First-principles data

At the PBEsol level, the band of the rock of CH3 bonded to Si (mixed with the motion of the slab's own bonds; the higher in wavenumber of 2 such; 11 modes per cell) on amorphous SiO2 with 4.1 Si-CH3 per nm² (1.5 nm² cell) (remark: such values missed their lab check in r2SCAN+rVV10; one small patch, and a learned potential made the glass; less sure, as it couples to atoms that were held) shows a harmonic wavenumber (intensity-weighted mean) of 787 cm-1.
According to PBEsol at r2SCAN's lattice, substitutional Pt neighboring a H interstitial defect in Si-I (charge -1, C1 but nearly Cs symmetry, local vibrational mode: the 3rd highest of 3, a bend or wag of H across its bond to Pt) (remark: the ground state's spin is unsure) has a harmonic wavenumber (64-site cell, one k-point) of 582 cm-1.
According to RPBE at r2SCAN's lattice, Sc on Si's site next to interstitial H in 4H-SiC in P63mc (4H polytype, charge -2, Cs symmetry, local vibrational mode: the highest of 3, mainly a stretch of Sc-H) has a harmonic wavenumber (96-site cell, one k-point) of 1644 cm-1.
According to ωB97X-D3(BJ), gaseous POBr2⁺ (singlet, cation of: dibromooxophosphorus) has a harmonic wavenumber (mode 1 of 6 in ascending order) of 148 cm-1, a harmonic wavenumber (mode 2 of 6 in ascending order) of 280 cm-1, a harmonic wavenumber (mode 3 of 6 in ascending order) of 287 cm-1, a harmonic wavenumber (mode 4 of 6 in ascending order) of 408 cm-1, a harmonic wavenumber (mode 5 of 6 in ascending order) of 615 cm-1 and a harmonic wavenumber (mode 6 of 6 in ascending order) of 1411 cm-1.
According to PBEsol at r2SCAN's lattice, a native O interstitial neighboring a native O interstitial in beta-Ga2O3 (charge +2, at a 3-fold site of O, C1 symmetry, local vibrational mode: the highest of 2, shared by the defect's O and O) (remark: its lab check passed, but had no case like this) has a harmonic wavenumber of 962 cm-1.
At the rev-vdW-DF2 level, the band of the symmetric C-H stretch of CH3 bonded to Si (3 modes per cell) at the reacting site after the step O-H* + SiMe3Cl → O-SiMe3* + HCl on hydroxylated α-Al2O3(0001) with a bridging OH density of 15.3 nm⁻² (in-plane cell area of 1.4 nm²) (remark: such values missed their lab check in r2SCAN+rVV10; the product may have lower forms) shows a harmonic wavenumber (intensity-weighted mean) of 2924 cm-1.
According to PBEsol at r2SCAN's lattice, Ge on Si's site next to Si on N's site in β-Si3N4 in P63/m (charge +3, Cs symmetry, local vibrational mode: the 2nd highest of 4, mostly of atoms other than the defect's Si, in a phonon gap) (remark: its lab check passed, but had no case like this) has a harmonic wavenumber of 795 cm-1.
According to rev-vdW-DF2, the band of the antisymmetric Hf-O stretch of O bonded to three Hf (mixed with the skeletal bend at Hf bonded to seven O; the 3rd highest in wavenumber of 3 such; one mode per cell) at the reacting site after the step O-H* + HfCl4 → O-HfCl3* + HCl on hydroxyl-covered monoclinic HfO2(001) with 7.6 bridged OH groups per nm² (in-plane cell area of 1.1 nm²) (remark: such values missed their lab check in r2SCAN+rVV10; the product may have lower forms; less sure, as it couples to atoms that were held) has a harmonic wavenumber of 495 cm-1.
At the r2SCAN+rVV10 level, the band of the antisymmetric Mo-O stretch of O bonded to Mo (one mode per cell) at the reacting site after the step Ge-H* + MoO2Cl2 → Ge-MoO2Cl* + HCl on Ge(100)-(2×1), with one H on each dimer atom (1.3 nm² cell) (remark: the product may have lower forms) shows a harmonic wavenumber of 970 cm-1 and a harmonic wavenumber with D in place of H of 970 cm-1.